First-principles data

At the rev-vdW-DF2 level, Cu on Zr's site in free-standing monolayer 1T-ZrS2 (remark: a lower bound, as the guest's own compounds aren't counted; not checked against measurements) shows a neutral defect formation energy (Zr-rich, Cu from fcc Cu) of 6.34 eV and a neutral defect formation energy (S-rich, Cu from fcc Cu) of 1.64 eV.
According to HSE06, Te vacancy in freestanding monolayer 2H-MoTe₂ (remark: not checked against measurements) has an energy of formation when neutral, from solid tellurium of 2.63 eV, a neutral defect formation energy (Mo-rich) of 2.13 eV and a neutral defect formation energy (Te-rich) of 2.63 eV.
At the r²SCAN+rVV10 level, NO-for-Se substitution in a suspended 2H-WSe₂ monolayer (remark: a lower bound, as the guest's own compounds aren't counted; not checked against measurements) shows a neutral-defect formation energy (tungsten-rich, N from gaseous N₂, O from gaseous O₂) of 0.06 eV and a neutral-defect formation energy (selenium-rich, N from gaseous N₂, O from gaseous O₂) of 0.87 eV.
According to HSE06, S-site I in free-standing 1T-HfS₂ single layer (remark: depends on the cell's size; a lower bound, as the guest's own compounds aren't counted; not checked against measurements) has a Hf-rich formation energy for charge state q = 0, with iodine supplied from solid I of -1.38 eV and a S-rich formation energy for charge state q = 0, with iodine supplied from solid I of 1.28 eV.
According to rev-vdW-DF2, Sn-site P in free-standing 1T-SnS₂ single layer (remark: a lower bound, as the guest's own compounds aren't counted; not checked against measurements) has a formation energy for q = 0, Sn-rich, with μ_P set by black P of 1.84 eV and a formation energy for q = 0, S-rich, with μ_P set by black P of 0.73 eV.
At the HSE06 level, V replacing Mo in isolated single-layer 2H-MoSe₂ (remark: a hybrid suits the metal reservoir poorly; not checked against measurements) shows a formation energy for q = 0, chemical potentials from bcc V and bcc Mo of 0.18 eV.
According to r²SCAN+rVV10, Pt-site Ni in free-standing 1T-PtSe₂ single layer (remark: a lower bound, as the guest's own compounds aren't counted; not checked against measurements) has a neutral defect formation energy (Pt-rich, Ni from fcc Ni) of 0.53 eV and a neutral defect formation energy (Se-rich, Ni from fcc Ni) of -0.54 eV.
At the HSE06 level, Cl on S's site beside a vacancy of S across the layer in free-standing monolayer 2H-WS₂ (remark: not checked against measurements) shows a charge-neutral formation energy with respect to Cl₂ gas and α-sulfur of 4.23 eV.
At the r²SCAN+rVV10 level, Mo substituting for S in an isolated 2H-MoS₂ monolayer biaxially compressed by 2% (remark: not checked against measurements) shows an E_f(q = 0) relative to bcc Mo and α-S of 5.06 eV, a neutral defect formation energy (Mo-rich) of 3.69 eV and a neutral defect formation energy (S-rich) of 7.79 eV.
At the r²SCAN+rVV10 level, gallium on the boron site in freestanding monolayer h-BN (remark: depends on the cell's size; a lower bound, as the guest's own compounds aren't counted; not checked against measurements) shows a B-rich formation energy for charge state q = 0, with gallium supplied from solid Ga of 4.28 eV and a N-rich formation energy for charge state q = 0, with gallium supplied from solid Ga of 1.59 eV.
According to HSE06, 2V_Se (adjacent, on opposite sides of the layer) in free-standing monolayer 1T-HfSe₂ (remark: depends on the cell's size; not checked against measurements) has an energy of formation when neutral, from solid selenium of 7.49 eV, a neutral defect formation energy (Hf-rich) of 2.84 eV and a neutral defect formation energy (Se-rich) of 7.49 eV.
At the r²SCAN+rVV10 level, N-for-O substitution in a freestanding monolayer of SnO (remark: a lower bound, as the guest's own compounds aren't counted; not checked against measurements) shows a ΔEf, neutral charge state, Sn-rich, N supplied by N₂ gas of 1.55 eV and a ΔEf, neutral charge state, O-rich, N supplied by N₂ gas of 4.18 eV.
According to r²SCAN+rVV10, Cl on S's site in free-standing monolayer GeS (puckered) (remark: the same atoms are lower as another defect; a lower bound, as the guest's own compounds aren't counted; not checked against measurements) has a ΔEf, neutral charge state, Ge-rich, Cl supplied by Cl₂ gas of 0.23 eV and a ΔEf, neutral charge state, S-rich, Cl supplied by Cl₂ gas of 0.55 eV.
At the r²SCAN+rVV10 level, S-site Se in free-standing 1T-PtS₂ single layer (remark: not checked against measurements) shows a charge-neutral formation energy, solid Se and α-S references of 0.06 eV.
At the rev-vdW-DF2 level, substitutional Sn on the S site in a freestanding pentagonal PdS₂ monolayer (remark: depends on the cell's size; not checked against measurements) shows a formation energy when neutral (from α-Sn and α-S) of 1.03 eV.
According to r²SCAN+rVV10, Sb on Se's site in free-standing monolayer InSe (remark: a lower bound, as the guest's own compounds aren't counted; not checked against measurements) has an In-rich formation energy for charge state q = 0, with antimony supplied from solid Sb of 1.06 eV and a Se-rich formation energy for charge state q = 0, with antimony supplied from solid Sb of 2.26 eV.
At the rev-vdW-DF2 level, Cl on Se's site in free-standing monolayer SnSe (puckered) (remark: depends on the cell's size; a lower bound, as the guest's own compounds aren't counted; not checked against measurements) shows a ΔEf, neutral charge state, Sn-rich, Cl supplied by Cl₂ gas of -0.81 eV and a ΔEf, neutral charge state, Se-rich, Cl supplied by Cl₂ gas of -0.13 eV.
At the rev-vdW-DF2 level, Se substituting for P in free-standing puckered monolayer black phosphorus (remark: not checked against measurements) shows a formation energy when neutral (from solid Se and black P) of 0.90 eV and a formation energy when neutral (with P from the monolayer itself and the rest from the elements) of 1.00 eV.